{"formula": "GeSi6C", "sg": "Amm2", "case": "Sb dopant on a Ge site (Sb_Ge), 1/4 substitution", "xc": "PBEsol", "average DOS within approximately ±0.4 eV of the Fermi level [states/eV per atom]": 0.154}
{"formula": "Ba2LaTaO6", "sg": "C2/m", "case": "Pb substituting for Ta, 1 in 4", "xc": "HSE06", "remark": "doubtful: it includes the strain energy of another functional's geometry", "substitution energy E_sub [eV]": 10.47}
{"formula": "MoRu3Si2 (molybdenum ruthenium silicide)", "sg": "P4/mmm", "case": "(101) surface, 11.0 Å thick film", "xc": "r2SCAN+rVV10", "average DOS within approximately ±0.2 eV of the Fermi level [states/eV per atom]": 0.563}
{"formula": "Mg-Sc-Cu compound Mg3Sc4Cu", "sg": "P4/mmm", "case": "(110) surface, 9.2 Å thick film", "xc": "r2SCAN+D3(BJ)", "calculated electronic band gap [eV]": 0.00}
{"formula": "In5GaP2Sb4", "sg": "Pmm2", "case": "Mg dopant on an In site (Mg_In) (site 4 of 5), 1/10 substitution", "xc": "r2SCAN", "unit cell dimension a [Å]": 4.348, "unit-cell parameter b [Å]": 4.406, "unit cell dimension c [Å]": 19.16, "doped-site bond distance d_avg, averaged over the 4 nearest neighbours [Å]": 2.771, "atomic volume change ΔΩ/Ω0 [%]": -0.657}
{"formula": "Ti-Pd-Cu compound TiPd7Cu4", "sg": "P-3m1", "case": "(10-10) surface, 7.4 Å thick film", "xc": "r2SCAN+SOC", "remark": "doubtful: it includes the strain energy of another functional's geometry", "surface energy per unit area [J/m^2]": 1.63}
{"formula": "Mg-Sc-Sn compound MgSc2Sn", "sg": "P4/mmm", "xc": "GAM", "average DOS within approximately ±0.4 eV of the Fermi level [states/eV per atom]": 0.996}
{"formula": "Sn4PtS5Se5", "sg": "Cm", "case": "freestanding sheet, N = 2 layers", "xc": "optB88-vdW", "calculated direct gap Eg,dir [eV]": 0.925}